Simulation summary

Within r2SCAN, a gold substitutional on indium (Au_In) in bixbyite indium oxide [Ia-3] (indium site having 6 oxygen neighbours, mean distance 2.19 Å, excess of spin-up over spin-down worth 1 μB at charge +1 and 0 μB at charge 0, charge +1 relaxed to a metastable form) (remark: one charge is never the lowest (negative U); from an extrapolated curve; such barriers missed their lab check, and real ones can be far lower) is found to have an electron capture barrier Eb (classical, CCD, initial charge state q = +1) of 0.00 eV. A pair made of an aluminum substitutional on silicon and a nitrogen-site vacancy (Al_Si–V_N) in beta-silicon nitride [P63/m] (3-coordinate N site, mean N–Si bond length 1.73 Å, spin-only moments 1 μB (charge +1) and 0 μB (charge 0)) was studied in r2SCAN (remark: one charge is never the lowest (negative U); one charge would lose its carrier to a band; from an extrapolated curve; such barriers missed their lab check, and real ones can be far lower), where its electron capture barrier Eb (classical, CCD, initial charge state q = +1) equals 2.05 eV, its Marcus barrier height for electron trapping at the defect with charge +1 equals 2.45 eV, its classical hole trapping barrier from configuration-coordinate potential energy curves, defect charge 0 before capture equals 0.37 eV and its Eb (Marcus), hole capture, q = 0 equals 0.37 eV. Within r2SCAN, a pair made of a sulfur substitutional on nitrogen and an interstitial hydrogen atom (S_N–H_i) in α-gallium nitride (spin magnetic moments of 0 and 1 μB in charge states +2 and +1, respectively) (remark: one charge is never the lowest (negative U); the pair isn't bound at some charges; such barriers missed their lab check, and real ones can be far lower) is found to have a classical hole trapping barrier from configuration-coordinate potential energy curves, defect charge +1 before capture of 0.83 eV. N on O's site next to interstitial Li in alpha-quartz SiO2 [P3221] (net spin 1 μB at charge -1 and 0 μB at charge -2, in a metastable form at charge -2) was studied in HISS (remark: one charge is never the lowest (negative U); a lower electronic state was found; the pair isn't bound at some charges; such barriers missed their lab check, and real ones can be far lower), where its electron capture barrier Eb (classical, CCD, initial charge state q = -1) equals 0.38 eV and its Marcus barrier height for electron trapping at the defect with charge -1 equals 0.24 eV. An interstitial ruthenium atom (Ru_i) in 4H-silicon carbide (spin magnetic moments of 0 and 1 μB in charge states 0 and -1, respectively) was studied in DD-r2SCAN (remark: one charge is never the lowest (negative U); such barriers missed their lab check, and real ones can be far lower), where its electron capture barrier Eb (classical, CCD, initial charge state q = 0) equals 0.14 eV, its Marcus barrier height for electron trapping at the defect with charge 0 equals 0.12 eV and its Eb (Marcus), hole capture, q = -1 equals 0.93 eV. A ruthenium substitutional on germanium (Ru_Ge) in rutile germanium dioxide [P42/mnm] (spin magnetic moments of 3 and 2 μB in charge states +1 and 0, respectively) was studied in HISS (remark: such barriers missed their lab check, and real ones can be far lower), where its classical hole trapping barrier from configuration-coordinate potential energy curves, defect charge 0 before capture equals 0.07 eV and its Eb (Marcus), hole capture, q = 0 equals 0.06 eV. An interstitial tungsten atom (W_i) in zinc-blende gallium arsenide [F-43m] (spin magnetic moments of 3 and 2 μB in charge states +3 and +2, respectively) was studied in HISS (remark: such barriers missed their lab check, and real ones can be far lower), where its classical hole trapping barrier from configuration-coordinate potential energy curves, defect charge +2 before capture equals 0.00 eV and its Eb (Marcus), hole capture, q = +2 equals 0.00 eV. Within HISS, P on Ge's site next to a vacancy of Ge in diamond-cubic Ge [Fd-3m] (net spin 0 μB at charge -1 and 1 μB at charge -2) (remark: the spin is unsure; such barriers missed their lab check, and real ones can be far lower) is found to have an electron capture barrier Eb (classical, CCD, initial charge state q = -1) of 0.28 eV and a Marcus barrier height for electron trapping at the defect with charge -1 of 0.35 eV. Interstitial C in monoclinic ZrO2 [P21/c] (net spin 1 μB at charge +3 and 0 μB at charge +2, in a metastable form at charge +3) was studied in HSE06 (remark: one charge is never the lowest (negative U); such barriers missed their lab check, and real ones can be far lower), where its electron capture barrier Eb (classical, CCD, initial charge state q = +3) equals 1.21 eV and its Marcus barrier height for electron trapping at the defect with charge +3 equals 1.52 eV. Within HISS, a rhodium substitutional on gallium (Rh_Ga) in cubic gallium phosphide (spin magnetic moments of 3 and 2 μB in charge states -1 and -2, respectively) (remark: from an extrapolated curve; such barriers missed their lab check, and real ones can be far lower) is found to have an electron capture barrier Eb (classical, CCD, initial charge state q = -1) of 0.11 eV. Al on Si's site next to In on Si's site in diamond cubic Si [Fd-3m] (net spin 0 μB at charge 0 and 1 μB at charge -1) was studied in HSE06 (remark: from an extrapolated curve; such barriers missed their lab check, and real ones can be far lower), where its electron capture barrier Eb (classical, CCD, initial charge state q = 0) equals 0.05 eV. Within HISS, interstitial O in hexagonal La2O3 [P-3m1] (net spin 0 μB at charge +2 and 1 μB at charge +1, in a metastable form at charge +1) (remark: one charge is never the lowest (negative U); one vibration describes it poorly; the host also self-traps holes; such barriers missed their lab check, and real ones can be far lower) is found to have a classical hole trapping barrier from configuration-coordinate potential energy curves, defect charge +1 before capture of 0.45 eV. Within DD-r2SCAN, a pair made of a nitrogen substitutional on oxygen and a zinc-site vacancy (N_O–V_Zn) in IGZO (InGaZnO4) [P2/m] (ordered cation arrangement, O site bonded to 2 Ga and 2 Zn at 1.99 Å on average, net magnetization 2 μB (q = +1), 1 μB (q = 0)) (remark: one charge is never the lowest (negative U); such barriers missed their lab check, and real ones can be far lower) is found to have an electron capture barrier Eb (classical, CCD, initial charge state q = +1) of 0.03 eV, a Marcus barrier height for electron trapping at the defect with charge +1 of 0.02 eV and an Eb (Marcus), hole capture, q = 0 of 0.36 eV. A beryllium substitutional on boron (Be_B) in hexagonal boron nitride (spin magnetic moments of 1 and 0 μB in charge states 0 and -1, respectively) was studied in DD-r2SCAN (remark: from an extrapolated curve; such barriers missed their lab check, and real ones can be far lower), where its classical hole trapping barrier from configuration-coordinate potential energy curves, defect charge -1 before capture equals 0.57 eV. A magnesium substitutional on titanium (Mg_Ti) in anatase titanium dioxide [I41/amd] (spin magnetic moments of 1 and 0 μB in charge states -1 and -2, respectively) was studied in DD-r2SCAN (remark: one charge is never the lowest (negative U); such barriers missed their lab check, and real ones can be far lower), where its electron capture barrier Eb (classical, CCD, initial charge state q = -1) equals 0.27 eV. A pair made of an indium substitutional on hafnium and an interstitial hydrogen atom (In_Hf–H_i) in monoclinic hafnium oxide (spin magnetic moments of 0 and 1 μB in charge states 0 and -1, respectively) was studied in HISS (remark: one charge is never the lowest (negative U); from an extrapolated curve; such barriers missed their lab check, and real ones can be far lower), where its electron capture barrier Eb (classical, CCD, initial charge state q = 0) equals 0.17 eV and its Marcus barrier height for electron trapping at the defect with charge 0 equals 0.18 eV.